Computed values

| compound | symmetry | case | method | result |
|---|---|---|---|---|
| CoNi3Al4 | R-3m | +1.5% (0001) biaxial strain | CHGNet 0.3.0 (machine-learned potential) | energy relative to the unstrained structure 4.216 meV/atom; average in-plane stress (σxx + σyy)/2 (tensile > 0) 3.761 GPa |
| SiGe | P-6m2 | biaxially strained by -1.5% in the (10-10) plane, cell otherwise fixed | r²SCAN | energy relative to the unstrained structure 7.164 meV/atom; average in-plane stress (σxx + σyy)/2 (tensile > 0) -3.522 GPa |
| Ir2Cu | I4/mcm | +1% biaxial strain in the (001) plane | PET-OMAD-S (machine-learned potential) | energy relative to the unstrained structure 3.314 meV/atom; average in-plane stress (σxx + σyy)/2 (tensile > 0) 3.962 GPa |
| MgZnO2 | R-3m | -1% uniaxial strain along [0001] | PBEsol+D3 | energy relative to the unstrained structure 0.845 meV/atom; uniaxial stress (+ tensile, − compressive) -2.919 GPa |
| HgZnSn2O6 | R3 | +2.4% biaxial strain in the (0001) plane | PET-OMAD-S (machine-learned potential) | energy relative to the unstrained structure 13.21 meV/atom; average in-plane stress (σxx + σyy)/2 (tensile > 0) 7.030 GPa |
| In2PAs | Cm | +2% strain along [100], no Poisson relaxation | DFT-LDA | energy relative to the unstrained structure 3.590 meV/atom; uniaxial stress (+ tensile, − compressive) 2.170 GPa |
| HfTe5 | Cmcm | -2% biaxial strain in the (010) plane | PBE+D3(BJ) | energy relative to the unstrained structure 9.275 meV/atom; average in-plane stress (σxx + σyy)/2 (tensile > 0) -2.209 GPa |
| InGaAl2N4 | P-42m | under uniaxial strain of +1.6% in the [001] direction | GGA-PBEsol | energy relative to the unstrained structure 1.325 meV/atom; uniaxial stress (+ tensile, − compressive) 2.361 GPa |
| GaAlNP | P3m1 | biaxially strained by -3% in the (0001) plane, cell otherwise fixed | PET-OMat-S+D3(BJ) (machine-learned potential) | energy relative to the unstrained structure 22.34 meV/atom; average in-plane stress (σxx + σyy)/2 (tensile > 0) -8.417 GPa |
| cubic barium titanate | - | -3% (111) biaxial strain | GGA-PBE | energy relative to the unstrained structure 29.22 meV/atom; average in-plane stress (σxx + σyy)/2 (tensile > 0) -12.22 GPa |
| Zn2AsBr | P2 | biaxially strained by +1.6% in the (001) plane, cell otherwise fixed | PET-MAD-S 1.6+D3(BJ) (machine-learned potential) | energy relative to the unstrained structure 2.914 meV/atom; average in-plane stress (σxx + σyy)/2 (tensile > 0) 1.231 GPa |
| SnSiO4 | Cmmm | biaxially strained by +1% in the (001) plane, cell otherwise fixed | GGA-PBEsol | energy relative to the unstrained structure 2.789 meV/atom; average in-plane stress (σxx + σyy)/2 (tensile > 0) 4.932 GPa |
| rock-salt sodium fluoride | - | +1% (111) biaxial strain | GGA-PBE | energy relative to the unstrained structure 0.442 meV/atom; average in-plane stress (σxx + σyy)/2 (tensile > 0) 0.875 GPa |
| InGa2Al3As6 | Pm | +3% shear deformation between [010] and [001] | PET-MAD-S 1.6+D3(BJ) (machine-learned potential) | energy relative to the unstrained structure 2.263 meV/atom; shear stress 1.020 GPa |
| Sr2TiHfO6 | Amm2 | +2% (001) biaxial strain | GGA-PBE | energy relative to the unstrained structure 9.405 meV/atom; average in-plane stress (σxx + σyy)/2 (tensile > 0) 5.659 GPa |
| Cr4AlSnC2 | P-6m2 | -2.4% (0001) biaxial strain | PET-OMat-S (machine-learned potential) | energy relative to the unstrained structure 11.45 meV/atom; average in-plane stress (σxx + σyy)/2 (tensile > 0) -6.631 GPa |